Computed values

1. K2Mo6Se3S3 (P-3): DFT (PBEsol) shear modulus 20 GPa, Young's modulus 50 GPa
2. LiTlCd2Te4 (I-42m): hybrid DFT (HSE06) calculated least direct gap 1.38 eV
3. DyLiO₂ (Pnma): r2SCAN+rVV10, without spin-orbit coupling, averaged at 300 K, over all directions mean hole mass 3.87 mₑ
4. AlKTe₂ (I4/mcm): r2SCAN+rVV10 bulk modulus 24 GPa
5. B19 IrMo (Pmma): DFT (r2SCAN) mean energy of a set of vacancies 3.11 eV
6. IrCaGe₃ (I4mm): DFT (r2SCAN) net moment 0.0 μB/atom
7. Al₆Na₈H₂Si₆O₂₇ (P1): DFT (r2SCAN) energy of formation -2.7 eV/atom
8. Ti₂Sc₁₄Mg₇Te₂₈Se₄ (Cm): r2SCAN+rVV10 net moment 0.0 μB/atom